Calculated properties

compound  symmetry  case  method  result
Cu2NiI4  I-42m  -  TASK  total magnetic moment per atom 0.0 μB per atom
tetragonal PbHf2As3  No. 115  -  r²SCAN  volume per atom 21 Å3/atom
tetragonal MnV2  No. 139  (110) biaxial strain, ε∥ = -1.5%, ε⊥ = 0  HISS  calculated band gap 0.0 eV
monoclinic YLiI4  No. 12  -  rVV10  lowest optical-branch frequency at the BZ center (negative for an imaginary mode) 44.15 cm^-1
trigonal AgCsSiF6  No. 149  -  GGA-PBEsol  volume per atom 19 Å3/atom
tetragonal MoO2  -  [110], [001] shear strain component = +2.4%  r²SCAN  average nearest-neighbor distance ⟨dNN⟩ 1.998 Å; shortest O–neighbor distance in the first coordination shell 1.998 Å; maximum first-shell bond length around oxygen 2.055 Å
orthorhombic LiCsI2  No. 71  -  GGA-PBEsol  volume per atom 41 Å3/atom
trigonal Pt2LaCaAs2  No. 164  -  SevenNet-0 (machine-learned potential)  volume per atom 22 Å3/atom